Compound	Space group	Method	Remark	Highest Γ-point phonon frequency [cm⁻¹]
rhombohedral CaBi<sub>2</sub>O<sub>4</sub>	R-3m	LDA	without LO-TO splitting	670
CdHg2Te3	F222	r2SCAN	without LO-TO splitting	117
orthorhombic SnGeSSe	Pmmn	PET-OMat-S (machine-learned potential)	without LO-TO splitting	223
orthorhombic MgPb<sub>4</sub>S<sub>4</sub>Se	Imm2	PBEsol	without LO-TO splitting	265
trigonal HfTa<sub>2</sub>NbN<sub>4</sub>	P3m1	PET-OMat-S (machine-learned potential)	without LO-TO splitting	648
hexagonal Ta<sub>2</sub>Fe<sub>3</sub>Ga	P6<sub>3</sub>/mmc	PBEsol	without LO-TO splitting	383
Zr4InC2S	P-6m2	SevenNet-0 (machine-learned potential)	without LO-TO splitting	433
tetragonal Ca<sub>4</sub>Mg<sub>5</sub>Sc	P4/mmm	PBEsol	without LO-TO splitting	230
tetragonal Rh<sub>2</sub>ZnIn<sub>2</sub>	P4/mbm	PBEsol	without LO-TO splitting	256
orthorhombic CoCrP<sub>2</sub>	Pmc2<sub>1</sub>	MACE-MPA-0 (machine-learned potential)	without LO-TO splitting	373
Hf2Pd3In	P-3m1	PBEsol	without LO-TO splitting	150
trigonal InSnSe<sub>3</sub>	P-31m	rVV10	without LO-TO splitting	216
Sr2AsCl	R-3m	PBEsol	without LO-TO splitting	165
monoclinic CoNi<sub>4</sub>Cu<sub>5</sub>	C2/m	MACE-MPA-0 (machine-learned potential)	without LO-TO splitting	250
monoclinic Sc<sub>5</sub>S<sub>2</sub>	C2/c	PBEsol	without LO-TO splitting	345
SrCo4Ge6	I-42m	PBEsol	without LO-TO splitting	342